Q: What does r²SCAN, against HSE06's band edges give for Sb on Se's site in Zn2BeSe3 (Cmc21)?
A: The Sb acceptor level above the valence band maximum is 1.33 eV and the trap depth of the deepest defect level, relative to the nearest band edge is 1.33 eV.